Simulation summary

| formula | space group | system | method | remark | result |
|---|---|---|---|---|---|
| pair of neutral H and Cd atoms in vacuum | - | lowest electronic state found, positive if the Cd end is positive | scalar-relativistic r2SCAN | - | net electric dipole at a pair distance of 0.25 Å -0.21 D; net electric dipole at a pair distance of 0.3 Å -0.21 D; net electric dipole at a pair distance of 0.35 Å -0.20 D; net electric dipole at a pair distance of 0.4 Å -0.20 D; net electric dipole at a pair distance of 0.45 Å -0.21 D; net electric dipole at a pair distance of 0.5 Å -0.23 D |
| a-SiN:H with 20 at.% H (Si44N62H26 model) | - | reaction Si-N + HF → Si-F + H-N of one molecule with one Si-N bond, at one 1.8 Å bond picked as typical, with the attacked Si bonded to 4 N, and the leaving N to 3 Si at angles of 113° and 140° to the bond | PBE0-D3(BJ) on r2SCAN+rVV10 geometries | the glass is a bond-switching model; the attacked bond doesn't fully break; a higher saddle may lie on the way | calculated E_LUMO − E_HOMO at Γ for the TS cell 6.01 eV |
| perovskite-phase SrHfO3 with 1 yttrium and 1 tantalum co-substituted for hafnium in every 8 formula units | - | lowest arrangement found, stress-free, space group P-1, pseudocubic axes a ≤ b ≤ c, single domain at 0 K and fixed strain | r2SCAN+rVV10 with PBEsol's Born charges and ε∞ | this method missed its lab check | lowest principal value of the static dielectric constant κ 26.7; second-largest eigenvalue of the total (electronic + ionic) dielectric tensor 33.6; static dielectric constant κ along the highest-permittivity principal axis 38.3 |
| ion-pair production in the gas phase (e + CoBr(CO)2 → Co(CO)2⁺ + Br⁻ + e) | - | - | B2GP-PLYP-D3(BJ)//ωB97X-D3(BJ) | not checked against measurements | thermochemical threshold Eth(0 K) 6.98 eV |
| amorphous indium gallium zinc oxide with an atomic ratio of In:Ga:Zn = 2:1:1 | - | In atom (bonded to 5 O; 3.55 Å from the defect) at an O vacancy holding one H (charge -1; as H on metal; the missing O was bonded to 3 In and 1 Zn; nearest metals Ga at 1.6 Å, In at 1.7 Å, In at 2.4 Å, Zn at 3.0 Å and In at 3.6 Å) | HSE06 on r2SCAN geometries | such values missed their lab check, which had only other elements; a learned potential made the glass; metals trap two of the electrons, and in HSE06 such forms are almost never as stable as charge +1 | ¹¹⁵In quadrupolar coupling constant C_Q -143 MHz |
| Pd adatom on free-standing monolayer h-BN | - | - | dielectric-dependent range-separated hybrid r2SCAN | - | thermodynamically stable charge state with the Fermi level at mid-gap 0.00 e; q_max (stable charge states) 1 e; lower limit of the stable charge-state range -1 e |
| amorphous In-Ga-Zn oxide (In:Ga:Zn = 1:2:1) | - | Zn atom (bonded to 4 O at 1.90 to 2.00 Å), defect-free, quenched sample 3 | HSE06 on r2SCAN geometries | such values missed their lab check; a learned potential made the glass | ⁶⁷Zn NMR quadrupolar coupling parameter C_Q 17.6 MHz |
| alpha-quartz germania | P3_121 | boron in an interstitial position | hybrid DFT (HSE06) | a lower state may be missing; this method missed its lab check | highest thermodynamically stable charge state 3 e; lower limit of the stable charge states -1 e |
| gas-phase electron-impact dissociative ionization e + NH2I → NHI⁺ + H + 2e | - | - | r2SCAN-D4//ωB97X-D3(BJ) | not checked against measurements; a ground state's spin is unsure | thermochemical threshold Eth(0 K) 13.28 eV |
| anatase (titanium dioxide) | - | nitrogen-for-oxygen substitution, charge 0, spin 1/2, about C2v symmetry, nucleus: O with 3 Ti at 1.92 to 2.00 Å, 4.07 Å from the atom with the most spin | hybrid DFT (HSE06) | this charge is never the stable one | ¹⁷O A-tensor eigenvalue of smallest magnitude 1.34 MHz; ¹⁷O HFC principal value Aii (second largest in magnitude) 1.54 MHz; largest-magnitude principal value of the ¹⁷O hyperfine tensor 1.71 MHz; core-polarization contribution to the ¹⁷O isotropic hyperfine coupling constant -0.18 MHz |
| rock-salt magnesium oxide | - | boron-for-magnesium substitution, charge 0, spin 1/2, about C3v symmetry, nucleus: Mg with 6 O at 2.05 to 2.38 Å, 3.89 Å from the atom with the most spin, mean of 3 alike | PBEsol on HSE06 geometries | the isotropic part lacks core polarization | ²⁵Mg isotropic hyperfine coupling constant -5.55 MHz; axial component b of the ²⁵Mg hyperfine tensor (A∥ = A_iso + 2b) -0.17 MHz |
| 4H-SiC | P63mc | Cl on C's site next to interstitial H, 4H polytype, charge +1, spin 1/2, on the quasi-cubic site of C, about C1 symmetry, nucleus: C with 4 Si at 1.83 to 1.90 Å, 1.83 Å from the atom with the most spin | hybrid DFT (HSE06) | - | ¹³C hyperfine tensor eigenvalue with the smallest absolute value 30.2 MHz; ¹³C hyperfine tensor eigenvalue with the second-largest absolute value 30.5 MHz; largest-magnitude principal component of the carbon-13 HFC tensor 35.8 MHz; core-polarization correction to the ¹³C Fermi-contact hyperfine coupling 0.28 MHz |
| otherwise H-covered Ge(001)-2×1, with its top layer of Si | - | band of the Si-H stretch of SiH2 bonded to two Ge (the lower in wavenumber of 2 such; one mode per cell) at the reacting site before the step Cl* + H* → HCl(g) (with both atoms from the first of two neighbouring top atoms that aren't dimerised (SiH-Cl and SiH-H); each site atom also has an outer H), 2.6 nm² cell | DFT-PBEsol | - | average length of the bonds undergoing the stretching vibration 1.509 angstrom |
| amorphous HfO2 between Ti3AlC(001) electrodes | - | O atom (bonded to 3 Hf at 1.98 to 2.27 Å; 4.3 Å into the amorphous HfO2 from the electrode's outer plane) in a stack | DFT (r2SCAN) | one small model of the interface; the stack's own moments are left out | O Bader charge (ground state) -1.33 e; screening charge (electrons gained) on the core-hole atom in bands within roughly 1 eV of EF 0.00 |
| gaseous Co(CO)(NO)(PH3) | - | name: carbonyl(nitrosyl)(phosphine)cobalt | PBE0-D3(BJ)//ωB97X-D3(BJ) | not checked against measurements; not a one-electron transition, so may not be a spectrum's first strong band | first vertical ionization energy 7.22 eV |
| amorphous InGaZnO4 with a low mass density of 5.24 g cm⁻³ | - | O atom (bonded to 1 Ga and 2 Zn; 2.80 Å from the defect) at an O vacancy holding one H (charge +1; as H on metal; the missing O was bonded to 2 Ga and 1 Zn; nearest metals Ga at 1.9 Å, Zn at 2.7 Å, Ga at 3.1 Å, Zn at 3.2 Å and Ga at 3.3 Å) | HSE06 on r2SCAN geometries | such values missed their lab check; a learned potential made the glass | nuclear quadrupole coupling constant C_Q of ¹⁷O 5.82 MHz |
| bare Ru(0001) | - | reaction C4H10N* + H2O → BuNH2 + OH* at a full inhibitor layer of butylamine (bound by BuNH2 → C4H10N* + ½ H2; 2.5 per nm²), 1.57 nm² cell | r2SCAN+rVV10 | this method missed its lab check on layers' densities and losses; a higher saddle may lie on the way | activation energy from the adsorbed state 0.81 eV; TS energy relative to separated reactants 0.15 eV |
| bare Mo(110) slab | - | surface Mo atom (bonded to 10 Mo, and to N of the adsorbate; 0.1 Å above the adsorbate-free surface's top heavy atom) beside intact adsorbed HNMe2, coverage 0.89 per nm² | r2SCAN on r2SCAN+rVV10 geometries | - | Mo Bader charge (ground state) 0.20 e; atoms-in-molecules (AIM) charge on Mo with the core vacancy present and its charge counted -0.24 e |
| a-GaZnO (Ga:Zn = 1:1) | - | O atom (bonded to 2 Ga and 2 Zn; to 2 Ga and 1 Zn without the defect; 2.60 Å from the defect) at interstitial H (charge -1; as H on metal; nearest metals Zn at 1.6 Å, Zn at 1.9 Å, Ga at 2.2 Å, Ga at 3.0 Å and Ga at 3.1 Å) | DFT (r2SCAN) | such values missed their lab check; a learned potential made the glass; usually not the lowest form at this charge | nuclear quadrupole coupling constant C_Q of ¹⁷O 2.90 MHz; asymmetry ηQ of the quadrupole coupling tensor 0.78 |
| pair of neutral Ne and Nb atoms in vacuum | - | lowest electronic state found, relative to the separate atoms | scalar-relativistic r2SCAN | not checked against measurements | interaction potential at an internuclear distance of 0.2 Å 7807.9 eV; interaction potential at an internuclear distance of 0.25 Å 4873.1 eV; interaction potential at an internuclear distance of 0.3 Å 3179.1 eV; interaction potential at an internuclear distance of 0.35 Å 2166.4 eV; interaction potential at an internuclear distance of 0.4 Å 1537.8 eV; interaction potential at an internuclear distance of 0.45 Å 1128.3 eV |
| Nb on W's site in free-standing monolayer WS2 (2H) under 2% biaxial compression | - | - | hybrid DFT (HSE06) | - | thermodynamically stable charge state with the Fermi level at mid-gap -1 e; q_max (stable charge states) 0.00 e; lower limit of the stable charge-state range -1 e |
| face-centered cubic rhodium metal | - | vacancy-mediated ruthenium diffusion on the rhodium sublattice, path: the lowest for long-range travel | DFT (r2SCAN) | a rival form or path lies close; the same calculation in PBEsol missed its lab check | lowest eigenvalue of the saddle-point elastic dipole tensor relative to the orientation-averaged ground state (positive for lattice expansion) 1.3 eV; intermediate principal value of the saddle-point elastic dipole tensor relative to the orientation-averaged ground state (positive = expansive) 3.7 eV; ΔP_max, largest principal elastic dipole of the transition state after subtracting the orientation-averaged ground-state dipole (positive for dilatation of the crystal) 14.9 eV |
| Rh_Pd in free-standing monolayer penta-PdS2 | - | - | hybrid DFT (HSE06) | such values missed their lab check | (0/-1) CTL above the VBM 1.68 eV; (0/-1) CTL below the CBM 0.51 eV; CTL (0/-1) w.r.t. vacuum -4.52 eV |
| gas-phase reaction SiCl(NMe2)3 → Si(NMe2)3 + Cl | - | - | a collision-limit estimate on CCSD(T)//PBE0-D3(BJ) | not checked against measurements | log10 of the upper limit to the high-pressure-limit rate constant (s⁻¹) at 200 °C -37.1; log10 of the upper limit to the high-pressure-limit rate constant (s⁻¹) at 300 °C -27.6; log10 of the upper limit to the high-pressure-limit rate constant (s⁻¹) at 400 °C -21.0 |